Computed values

InGaZnO4 with an amorphous structure, In atom (bonded to 5 O; to 6 O without the defect; 2.45 Å from the defect) at an O vacancy (charge +2; the missing O was bonded to 2 In, 1 Ga and 1 Zn; nearest metals In at 2.3 Å, Zn at 2.4 Å, In at 2.5 Å, Ga at 2.8 Å and Zn at 3.3 Å)
functional: DFT (r2SCAN)
remark: such values missed their lab check, which had only other elements; a learned potential made the glass
C_Q(¹¹⁵In): 236 MHz
quadrupolar asymmetry: 0.79